DFT results

## BaVHO2 (P4/mmm)
r²SCAN fit to orders, Monte Carlo results
T_N (fit to magnetic configurations): 400 K

## F3 K1 V1 (P6$_3$/mmc), transition: Néel
r²SCAN+U fit to orders, Monte Carlo results
T_N (fit to magnetic configurations): 113 K
measured: F3 K1 V1 (perovskite, Pm-3m): Néel temperature = 120 K

## F6 Mn1 Pd1 Rb2 (P4/mmm)
r²SCAN+U fit to orders, Monte Carlo results
T_N (fit to magnetic configurations): 320 K

## Cr1 F2 (I4/mcm), transition: Néel
r²SCAN+U fit to orders, Monte Carlo results
T_N (fit to magnetic configurations): 309 K
measured: Cr1 F2 (distorted rutile, P21/c): Néel temperature = 53 K (neutron diffraction)